First-principles data

formula & symmetry & system & functional & remark & result \\
\hline
Ni2 Pt1 Zr2(100) surface & No. 127 & 3.4 Å thick film & PBEsol+DMFT & - & largest lasting moment of a d shell in the paramagnet 0.098 μB; largest instantaneous moment of a d shell 1.044 μB; mass enhancement of the quasiparticles 1.127 \\
Fe1 Ni4 Pd3 & No. 139 & - & PBEsol+DMFT & - & largest lasting moment of a d shell in the paramagnet 2.813 μB; largest instantaneous moment of a d shell 2.952 μB \\
Co1 Ni5 Pd2 & No. 160 & - & PBEsol+DMFT & - & largest lasting moment of a d shell in the paramagnet 1.480 μB; largest instantaneous moment of a d shell 1.855 μB \\
Co2 Ir2 Ru1 & - & (0001)-oriented film, around 10 Å in thickness, indices relative to the ordered structure's axes, outermost Ir exchanged for Rh & PBEsol+DMFT & - & largest lasting moment of a d shell in the paramagnet 0.743 μB; largest instantaneous moment of a d shell 1.637 μB; mass enhancement of the quasiparticles 1.771 \\
Bi2 C1 Sc2 Ti2 & No. 139 & - & PBEsol+DMFT & - & largest lasting moment of a d shell in the paramagnet 0.232 μB; largest instantaneous moment of a d shell 1.631 μB; mass enhancement of the quasiparticles 1.134 \\
Al8 Fe4 Lu1 & No. 139 & - & PBEsol+DMFT & - & largest lasting moment of a d shell in the paramagnet 0.923 μB; largest instantaneous moment of a d shell 1.884 μB \\
Fe3 Ni1 Pt2(101) surface & No. 123 & 10.3 Å thick film & PBEsol+DMFT & - & largest lasting moment of a d shell in the paramagnet 2.836 μB; largest instantaneous moment of a d shell 2.988 μB \\
infinite-layer CaCuO$_{2}$ & - & - & PBEsol+DMFT & - & largest lasting moment of a d shell in the paramagnet 0.217 μB; largest instantaneous moment of a d shell 0.788 μB \\
Ag1 Cr1 S4 Ti1 & No. 10 & Cd on the Ag site (site 1 of 2), sublattice concentration 1/4 & PBEsol+DMFT & - & largest lasting moment of a d shell in the paramagnet 2.903 μB; largest instantaneous moment of a d shell 3.171 μB \\
Heusler Co2MnGa & Fm-3m & - & PBEsol+DMFT & - & largest lasting moment of a d shell in the paramagnet 3.246 μB; largest instantaneous moment of a d shell 3.467 μB \\
As2 Ba1 Mn1 O8(100) surface & No. 12 & 12.1 Å thick film & PBEsol+DMFT & not the ground state & largest lasting moment of a d shell in the paramagnet 2.951 μB; largest instantaneous moment of a d shell 3.150 μB \\
VMoO5 & P4/n & Sb substituting for V, 1 in 4 & PBEsol+DMFT & - & largest lasting moment of a d shell in the paramagnet 0.956 μB; largest instantaneous moment of a d shell 1.637 μB \\
TiNbVSn & F-43m & - & PBEsol+DMFT & - & largest lasting moment of a d shell in the paramagnet 0.414 μB; largest instantaneous moment of a d shell 2.026 μB \\
Cu4 Ni4 Rh1(110) surface & No. 139 & 10.7 Å thick film & PBEsol+DMFT & - & largest lasting moment of a d shell in the paramagnet 0.599 μB; largest instantaneous moment of a d shell 1.171 μB; mass enhancement of the quasiparticles 2.070 \\
gamma-Ni$_{2}$SiO$_{4}$ & - & Se on the Ni site, sublattice concentration 1/8 & PBEsol+DMFT & - & largest lasting moment of a d shell in the paramagnet 1.894 μB; largest instantaneous moment of a d shell 1.924 μB \\
Br4 Co1 Cr3 Te4 & No. 1 & - & PBEsol+DMFT & - & largest lasting moment of a d shell in the paramagnet 3.597 μB; largest instantaneous moment of a d shell 3.778 μB \\
Ba2 La1 O6 Ru1 & No. 148 & Ge on the Ru site, sublattice concentration 1/4 & PBEsol+DMFT & not the ground state & largest lasting moment of a d shell in the paramagnet 2.093 μB; largest instantaneous moment of a d shell 2.497 μB \\
angelellite (Fe$_{4}$As$_{2}$O$_{11}$) & No. 2 & neutral vacant O site (site 2 of 6), 34-site supercell & PBEsol+DMFT & not the ground state & largest lasting moment of a d shell in the paramagnet 4.729 μB; largest instantaneous moment of a d shell 4.754 μB \\
ordered MnAsSe$_{2.5}$S$_{1.5}$ & No. 1 & - & PBEsol+DMFT & - & largest lasting moment of a d shell in the paramagnet 2.728 μB; largest instantaneous moment of a d shell 3.059 μB \\
perovskite InCrO$_{3}$(100) surface & - & 8.0 Å thick film & PBEsol+DMFT & not the ground state & largest lasting moment of a d shell in the paramagnet 2.906 μB; largest instantaneous moment of a d shell 3.047 μB \\
alpha′-CoFe & - & Ru on the Co site, sublattice concentration 1/16 & PBEsol+DMFT & - & largest lasting moment of a d shell in the paramagnet 2.315 μB; largest instantaneous moment of a d shell 2.619 μB \\
Cr1 Mo2 N1 Pt1 & No. 123 & neutral vacant Pt site, 30-site supercell & PBEsol+DMFT & - & largest lasting moment of a d shell in the paramagnet 2.241 μB; largest instantaneous moment of a d shell 2.856 μB \\
Mn2CrCo6Ge3 & C2/m & - & PBEsol+DMFT & - & largest lasting moment of a d shell in the paramagnet 3.382 μB; largest instantaneous moment of a d shell 3.565 μB \\
WCrB2 & I41md & - & PBEsol+DMFT & - & largest lasting moment of a d shell in the paramagnet 0.238 μB; largest instantaneous moment of a d shell 1.885 μB; mass enhancement of the quasiparticles 1.191 \\